Within r2SCAN's bands fitted to HSE06's (with spin-orbit coupling), RbAuS3 [C2/c] is found to have an E_CBM − E_VBM of the bands used (HSE06+SOC) of 2.77 eV.

AgZn2GaS4 [I-42m] was studied in r2SCAN's bands fitted to HSE06's (with spin-orbit coupling), where its E_CBM − E_VBM of the bands used (HSE06+SOC) equals 2.72 eV.

aragonite CaCO3 [Pnma] was studied in r2SCAN's bands fitted to HSE06's (with spin-orbit coupling), where its E_CBM − E_VBM of the bands used (HSE06+SOC) equals 6.26 eV.

CaAl2Sb2O7 [R32] was studied in r2SCAN's bands fitted to HSE06's (with spin-orbit coupling), where its E_CBM − E_VBM of the bands used (HSE06+SOC) equals 4.35 eV.